Mg2Ge2Se3Te3 (space group Cm, #8)
functional: DFT-r2SCAN
cell volume per atom: 28 Å3/atom

Fe4CoAl (space group P4/mmm, #123)
functional: DFT-PBEsol
lowest optical-branch frequency at the BZ center (negative for an imaginary mode): 150.8 1/cm

Cs4H2FBr (space group Pmmm)
functional: DFT-HSE06
mean nearest-neighbour (NN) distance of fluorine for a coordination number of 6: 3.148 Å

AgCu2Al4 (space group R-3m)
functional: r2SCAN+SOC
electronic density of states near the Fermi level (within about 0.4 eV): 0.271 states/eV per atom

TiTe (space group I41md), neutral N interstitial, 36-atom cell, Ti-rich
functional: PET-OMat-S (machine-learned potential)
E_form: -0.5 eV

ZrRuAu2 (space group P4/mmm, #123), Au(Zr)^{0}, supercell of 32 atoms
functional: DFT-r2SCAN
average nearest-neighbor outward relaxation at the defect site: 0.012 Å
maximum host-atom displacement Δr_max: 0.045 Å

Cs2MoF5 (space group P4/mmm), neutral Cs interstitial, 32-atom cell, from the pure elements
functional: DFT-r2SCAN
E_form: 0.7 eV

TiTa2Ru5Al2 (space group P4/mmm), (101) surface, 12.1 Å film
functional: DFT-HSE06
computed band gap Eg: 0.0 eV